At the PBEsol ΔSCF on r2SCAN+rVV10 geometries level, a surface Pd atom (bonded to 9 Pd, and to Cl of the adsorbate; level with the adsorbate-free surface's top heavy atom; one of 2 alike) beside intact adsorbed MoO2Cl2 on clean (111) surface of palladium (0.95 nm⁻² coverage) (remark: its lab check passed, but had no case like this; at best metastable, as a reacted form is lower) shows a core-level Pd 3d5/2 binding energy (from the Fermi level, calibrated to one measured line) of 335.17 eV and a core-level Pd 3d5/2 binding-energy shift (relative to the substrate's own line) of 0.09 eV.